First-principles data

r2SCAN predicts that In5Si2 (Cmcm) has a formation energy of 0.04 eV per atom.

r²SCAN+rVV10 predicts that WP2Se7 (C2) has a volume of 26.8 Å³ per atom.

r2SCAN predicts that NiPt (I41/amd) has a magnetic moment of 0.64 μB per atom. Experiment gives NiPt (disordered, Fm-3m) a saturation moment per atom of 0.25 μB (disordered, vibrating sample magnetometer).

r2SCAN predicts that calcium carbonate (Cmcm) has a magnetic moment of 0.00 μB per atom.